Compound & Space group & System & Method & Remark & Hole effective mass (harmonic mean over directions) [m₀] \\
\hline
AgLiCO$_{3}$ & P2$_{1}$/c & ordered, space group P21, 83% unlike pairs & GGA-PBEsol & doubtful & 2.034 \\
ordered Zr$_{0.25}$Ti$_{0.75}$O$_{2}$ & C222 & - & GGA-PBE & doubtful & 2.599 \\
NbRb$_{3}$O$_{8}$ & I$\bar{4}$2m & -0.5% equibiaxial strain in (100) & revTPSS & doubtful & 4.332 \\
AuCu2I3 & P3m1 & - & PBE+D3(BJ) & doubtful: the differences between the cells may be largely numerical noise or rounding & 0.349 \\